Compound & Symmetry & Theory & Heat of formation [eV per atom] \\
\hline
Ba1 Ge1 O6 Te1 & P312, #149 & hybrid DFT (HSE06) & -1.83 \\
strontium metatantalate (SrTa2O6) & Pbcn, #60 & r2SCAN+rVV10 & -3.30 \\
CsTlO2 & R3m & DFT (r2SCAN) & -1.03 \\
Ge3 Mg4 O12 Ti1 & P1, #1 & hybrid DFT (HSE06) & -2.42 \\